1. aminated monoclinic HfO2(001), with 3.8 bridging NH2 and 3.8 bridging OH per nm², reaction Hf(NMe2)4 → HfC8H24N4(H)* (in which the surface's O-H bond parts, with what it took from the surface in brackets; Hf(NMe2)4 = tetrakis(dimethylamido)hafnium), 1.06 nm² cell, gas at 10 Pa: transition-state theory on r²SCAN+rVV10 (remark: this method missed its lab check on sticking probabilities; crowded by its periodic images; the slab has a lower form; with estimated vibrations) base-10 logarithm of the Arrhenius A factor for reaction from the adsorbed precursor state in s⁻¹ at 250 °C 13.5, log10 of the surface reaction rate constant relative to the adsorbed state, k in s⁻¹, T = 250 °C 11.6